Q: What does ωB97X-D3(BJ) give for the gas-phase silylation MoH2Cp2 + SiHCl3 → MoH(SiCl3)Cp2 + H2?
A: The molar activation entropy from infinitely separated reactants along the singlet reaction path at 1 bar and 298 K is -159.3 J/(mol K) and the ZPE contribution to ΔH‡ relative to the separated reactants on the singlet surface is -8.0 kJ mol⁻¹.

Q: What does DFT (r2SCAN) give for arsenic interstitial migration in rhombohedral lanthanum aluminate (R-3c) (path: the lowest for long-range travel, charge +3) (remark: an unconfirmed saddle; not checked against measurements)?
A: The migration barrier E_m is 1.12 eV.

Task: estimate the HSE06-D3(BJ)//r²SCAN+rVV10 result for the reaction Sn* + 4 F* + 3 CF3COOH(g) → Sn vacancy + SnF(CF3COO)3(g) + 3 HF(g) at a top Sn atom (originally bonded to 6 F) on SnF4 surface with (001) orientation (1.65 nm² cell) (remark: r2SCAN+rVV10 missed its lab check on which materials etch).
Answer: net reaction energy per atom removed 3.85 eV

Q: What does DFT (r2SCAN) give for H interstitial in amorphous In-W-O (In:W = 14:1) (charge +1, as a hydroxyl whose O is bonded to In at 2.22 Å, In at 2.24 Å, In at 2.26 Å, with the next O 2.04 Å from H) (remark: a learned potential made the glass; this method's wavenumbers just missed their lab check)?
A: The calculated harmonic O-H stretch frequency is 3587 1/cm, the O–H bond distance is 0.973 Å and the Bader charge of the hydrogen atom is 0.58 e.

Q: What does transition-state theory on HSE06-D3(BJ)//r²SCAN+rVV10 give for the reaction O-H* + O-Y(OH)2* → (O)2Y(OH)* + H2O (condensation; following O-H* + YCp3 → O-Y(C5H5)2* + CpH and then O-Y(C5H5)2* + H2O → O-Y(C5H5)(OH)* + CpH and then O-Y(C5H5)(OH)* + H2O → O-Y(OH)2* + CpH; the grafted Y is bonded to one O and two OH of the surface) on hydroxylated α-Al2O3(0001) surface with 15.3 nm⁻² of bridging OH (1.37 nm² cell) (remark: not checked against measurements; the products lie above the transition state)?
A: The log10 of the first-order rate constant for barrier crossing in 1/s at 100 °C is 4.8, the log10 of the first-order rate constant for barrier crossing in 1/s at 200 °C is 6.4, the log10 of the first-order rate constant for barrier crossing in 1/s at 300 °C is 7.5 and the log10 of the first-order rate constant for barrier crossing in 1/s at 400 °C is 8.2.

Q: What does DFT (PBEsol) give for the band of the Mo-O stretch of O bonded to Hf and Mo (mixed with the wag of NH2 bonded to two Hf; one mode per cell) at the reacting site after the step N-H* + MoO2Cl2 → N-MoO2Cl* + HCl on aminated monoclinic HfO2(001), with 3.8 bridging NH2 and 3.8 bridging OH per nm² (1.1 nm² cell) (remark: not checked against measurements; the product may have lower forms)?
A: The IR band intensity per simulation cell (electric field along the surface normal) is 4.9 km/mol.

Q: What does DFT (r2SCAN) give for an iron dopant on a titanium site in anatase titanium dioxide (I41/amd) (net spin 4 μB at charge 0 and 5 μB at charge -1) (remark: the host also self-traps holes; such energies were too low in their lab check)?
A: The classical (Franck-Condon) emission energy for radiative hole capture at charge -1 is 0.06 eV and the vertical optical ionization energy, hole to the valence band, initial charge state 0 is 2.10 eV.

Task: estimate the r²SCAN+rVV10//rev-vdW-DF2 result for the reaction Ru(cymene)(chd)* + O* → Ru(cymene)* + cyclo[CH(O)CH2CH2CHCHCH]* on Ru(0001) precovered with 7.5 O per nm² (1.59 nm² cell, chd: 1,3-cyclohexadiene, cymene: p-cymene) (remark: the same calculation in rev-vdW-DF2 missed its lab check on clean surfaces' barriers; includes a transfer of charge that depends on the cell, and is probably overstated; the path may rise further; only an estimate, as no saddle converged).
Answer: activation energy E_a (reference: reactants adsorbed separately) 1.45 eV

Task: estimate the harmonic transition-state theory on optB88-vdW//rev-vdW-DF2 result for the reaction Ir(acac)(CO)2* → Ir(CO)2* + acac* on Ir(211) precovered with 1.6 acac per nm² (1.82 nm² cell, acac: acetylacetonate) (remark: the same calculation in rev-vdW-DF2 missed its lab check on clean surfaces' barriers; the layer rearranges into a higher form than its reference, and a lower one may exist; the layer has a lower arrangement that the search missed; the barrier may be too high, as the path starts above the reactants' lowest state; the search may have missed a lower arrangement of the layer; may be too fast, as any rise to the separated fragments isn't counted).
Answer: log10 of the forward rate constant in s⁻¹ at 200 °C 8.0, log10 of the forward rate constant in s⁻¹ at 300 °C 8.7 and log10 of the forward rate constant in s⁻¹ at 400 °C 9.3

Task: estimate the hybrid DFT (HSE06) result for a complex of a fluorine dopant on an oxygen site and a niobium dopant on a zirconium site in m-zirconia (charge +1, spin 1/2, on the O site with 3 Zr at a mean 2.09 Å, about C1 symmetry, nucleus: Zr with 7 O at 2.05 to 2.26 Å, 3.4 Å from the atom with the most spin) (remark: hardly checked against measurements for such a metal; the isotropic part is numerically unsure by about 3 MHz; the isotropic part lacks core polarization).
Answer: ⁹¹Zr principal hyperfine coupling constant of smallest magnitude -9.42 MHz, ⁹¹Zr principal hyperfine coupling constant of intermediate magnitude -10.4 MHz and A(⁹¹Zr) principal value (largest in magnitude) -11.8 MHz

Task: estimate the DD-r²SCAN result for Be on Al's site next to a vacancy of Al in wurtzite AlN (P63mc) (net spin 0 μB at charge -2 and 1 μB at charge -3) (remark: the spin is unsure; may be a broken-symmetry spin state; the pair isn't bound at some charges; the carrier's state changes on the way, so the curve is extrapolated; from an extrapolated curve; such barriers missed their lab check, and real ones can be far lower).
Answer: classical barrier to electron trapping by the defect in charge state -2, from configuration-coordinate curves 1.74 eV

Task: estimate the PBEsol (partly with r²SCAN force constants) + T-matrix result for a rhenium dopant on a silicon site in zinc-blende Ge0.5Si0.5 (ordered model, charge -1) (remark: not checked against measurements; the real, disordered material conducts heat much less well).
Answer: lowest resonance frequency in phonon scattering from the phase shifts, including broad resonances 1.8 THz

Q: What does optB86b-vdW on r²SCAN geometries give for a neutral Si vacancy in NiSi2 (Fm-3m) (rich limits set by the pure elements or spontaneous vacancies, ignoring other compounds) (remark: not checked against measurements)?
A: The formation energy under Ni-rich conditions is 0.07 eV and the formation energy under Si-rich conditions is 0.56 eV.

Task: estimate the r²SCAN+rVV10 result for HBr-covered 4H-SiC(11-20) (0.9 HBr per nm², starting from the bare surface) (1.07 nm² cell) (remark: from a provisional projection).
Answer: average Si-C back-bond ICOHP before surface modification (bonds that stay intact, surface Si that receives 1 added Br) -8.46 eV and mean ICOHP per intact Si–C back bond in the modified surface, surface Si carrying 1 added Br -7.21 eV

Task: estimate the r²SCAN+rVV10 result for the band of the bend of CH bonded to two C and Ru (mixed with the C-C stretch of CH bonded to two C and Ru; the 4th highest in wavenumber of 6 such; 2 modes per cell) at the reacting site after the step O-H* + RuCpEt(CO)2 → O-Ru(C5H5)(CO)2* + C2H6 on hydroxylated α-cristobalite SiO2(101) (single silanols, 4.9 OH/nm²) (1.6 nm² cell) (remark: the product may have lower forms).
Answer: weight of the assigned motion in the band 56 %

Task: estimate the ωB97M-V//ωB97X-D3(BJ) result for a ligand-transfer intermediate in the gas-phase reaction CuI + Al(C2H5)3 → Cu(C2H5) + Al(C2H5)2I (singlet, with both the old and the new bonds) (remark: not checked against measurements).
Answer: H − H(separated reactants) at 298 K -137.8 kJ mol⁻¹

Q: What does HISS give for a vacant O site with H introduced at the defect near the boundary between HfO2 and (001)-oriented Ge (0.4 Å into the amorphous HfO2 from interface 1, the upper (001) face of Ge against HfO2) (remark: one site in one model; includes a wider rearrangement of the stack; the carrier is trapped on other atoms nearby; the passivant doesn't stay bonded at the defect; not checked against measurements)?
A: The H binding energy at fixed charge state q = +1 (free-atom reference, positive = bound) is 4.24 eV.

Task: estimate the RPBE + transition-state theory with a kT/h prefactor result for an O vacancy close to the interface of a HfO2/SiO2 gate stack on Si0.75Ge0.25(001) biaxially strained to match Si (2.6 Å into the amorphous SiO2 from interface 1, the upper (001) face of Si0.75Ge0.25 against SiO2, total charge 0, reaction: among the atoms of Si-Si + HF, a step that breaks F-H and forms Hf-O, O-Hf, Si-H and Si-F) (remark: one path at one site in one model; a more direct path may be much lower; not checked against measurements).
Answer: log10(k_rev/s⁻¹) with zero-point energy correction at 125 °C -38.6 and log10(k_rev/s⁻¹) with zero-point energy correction at 400 °C -17.3

Task: estimate the r²SCAN+rVV10 result for the band of the As-Si stretch of Si bonded to As and three C (one mode per cell) at the reacting site after the step SiMe3(NMe2) → SiMe3* + NMe2* on bare GaAs(110) surface with no adsorbates (1.4 nm² cell) (remark: the product may have lower forms).
Answer: mean bond distance of the stretching bonds 2.382 Å, bond-projected interatomic force constant in Cartesian coordinates 7.0 eV/Å² and weight of the assigned motion in the band 68 %

Task: estimate the hybrid DFT (HSE06) result for Mn on Ga's site next to interstitial Li in wurtzite GaN (P63mc) (charge 0, spin 5/2, about Cs symmetry, nucleus: Ga with 4 N at 1.90 to 2.02 Å and 1 Li at 2.33 Å, 3.42 Å from the atom with the most spin, mean of 2 alike) (remark: the isotropic part lacks core polarization).
Answer: smallest-magnitude principal value of the ⁶⁹Ga hyperfine tensor 11.0 MHz, middle principal value of A(⁶⁹Ga) by magnitude 11.5 MHz and principal value of A(⁶⁹Ga) with the greatest magnitude 13.3 MHz

Q: What does binary-encounter-Bethe (BEB) theory on G0W0 levels//ωB97X-D3(BJ) give for gaseous IrOI2 (name: diiodooxoiridium) (remark: not checked against measurements)?
A: The k_ion (Maxwellian electrons, k_BT = 2 eV) is 8e-16 m³/s, the k_ion (Maxwellian electrons, k_BT = 3 eV) is 5.8e-15 m³/s, the k_ion (Maxwellian electrons, k_BT = 5 eV) is 3.3e-14 m³/s and the k_ion (Maxwellian electrons, k_BT = 10 eV) is 1.5e-13 m³/s.

Q: What does DFT-LDA give for rock salt ZnO with S on 2.08% of the anion sites (stress-free, Zn48O47S cell) (remark: not checked against measurements)?
A: The unit-cell edge length a is 4.231 Å.

Task: estimate the binary-encounter-Bethe (BEB) theory on G0W0 levels//ωB97X-D3(BJ) result for gaseous IrHCl2 (name: dichlorohydridoiridium) (remark: not checked against measurements).
Answer: total cross section for ionization by electron impact at 70 eV 13.5 Å², total cross section for ionization by electron impact at 100 eV 13.0 Å², total cross section for ionization by electron impact at 200 eV 10.2 Å², total cross section for ionization by electron impact at 500 eV 5.95 Å² and total cross section for ionization by electron impact at 1000 eV 3.59 Å²

Task: estimate the DFT (r2SCAN) result for Hf0.5Zr0.5O2:(Al,Cl) in the polar Pca2₁ phase, 6.25% cation-site Al and 3.12% anion-site Cl (stress-free, one quasi-random Hf15Zr15Al2O62Cl2 cell) (remark: not checked against measurements).
Answer: unit-cell edge length a 5.334 Å, lattice constant b 5.052 Å and lattice parameter c 5.095 Å